Computed values

| compound | case | theory | remark | shortest non-bonded adsorbate H to surface In distance [Å] | maximum adsorption-induced Ge–H bond length change [Å] |
|---|---|---|---|---|---|
| GeH4 on fluorinated cubic bixbyite In2O3(111) with F_br at 3.4 nm⁻² | intact molecule, surface coverage 0.56 nm^-2 | r²SCAN+rVV10 | at best metastable, as a reacted form is lower in r2SCAN+rVV10 | 2.55 | 0.011 |